Calculations on AgMn3Cl8 [C2/m] with r2SCAN+U+rVV10 yield a magnetic moment per atom of 0.00 μB/atom.
Calculations on CuIn2Te4 [C2/m] with r2SCAN+rVV10 yield a Drude plasma energy ħΩ_p of 2.52 eV, an RMS Fermi velocity of 6.18 ×10⁵ m/s, a ρ·λ of 49.4 ×10⁻¹⁶ Ω m², a lowest plasma frequency ωp of 0.95 eV, an ωp,max of 3.13 eV and a resistivity scaling figure of merit ρλ for the best axis of 33.2 ×10⁻¹⁶ Ω m².
Calculations on MgIr8 [#139] with r²SCAN yield a modulus of rigidity of 182 GPa, a Young's modulus of 456 GPa, a Poisson ratio (ν) of 0.25, a volumetric mass density of 20.1 g/cc, a modulus of hydrostatic compression of 307 GPa and a universal anisotropy factor AU of 0.11.
Calculations on SrAgScTe3 [#63] with r2SCAN+rVV10 yield a convex hull distance ΔE_hull of 36 meV per atom, a crystal binding energy relative to isolated atoms of 4.09 eV atom⁻¹, a volumetric mass density of 5.99 g/cc and a formation energy per atom including spin-orbit coupling of -1.273 eV atom⁻¹.
Calculations on MgAgSb [#216] with r2SCAN+rVV10 yield a DOS at the Fermi level (SOC included) of 0.12 per eV per atom.
Calculations on C13H14O6 [P-1] with r²SCAN yield a r²SCAN energy gap without spin-orbit interaction of 3.60 eV.
Calculations on GdPoI [#59] with r2SCAN+rVV10 shifted to the HSE06 gap yield a refractive index n along [100] at λ = 589 nm of 3.16, a refractive index for 589 nm light polarised parallel to the b-axis of 3.57 and a refractive index at 589 nm for light polarized along c of 2.78.
Calculations on Sr2Pd3Ge [#166] with r²SCAN yield a second-order elastic constant C11 of 133 GPa, a second-order elastic constant C12 of 51.0 GPa, a second-order elastic constant C13 of 61.8 GPa, a second-order elastic constant C33 of 145 GPa, a second-order elastic constant C44 of 12.2 GPa and a second-order elastic constant C14 of -2.0 GPa.
With r²SCAN, we obtain for Mn2Fe21B6 [Fm-3m] a saturation magnetization of 1.61 T and a Fermi-level spin polarization of -29 %.
With r²SCAN, we obtain for Pd5Pt5In2 [#12] a formation enthalpy of -0.32 eV atom⁻¹.
Calculations on MgHfRhIn [#99] with r²SCAN (remark: metallic, and in good metals electrons carry most of the heat) yield a ratio of bulk to shear moduli (K/G) of 1.84, a longitudinal speed of sound of 4.02 km s⁻¹, a sound velocity vT (shear mode) of 2.26 km s⁻¹, an average sound speed v_avg of 2.51 km s⁻¹, a Debye temperature of 281 K and a κ_min of 0.67 W/mK.
Calculations on Co2CuGe2 [#51] with r²SCAN yield a DOS at the Fermi level of 0.41 per eV per atom.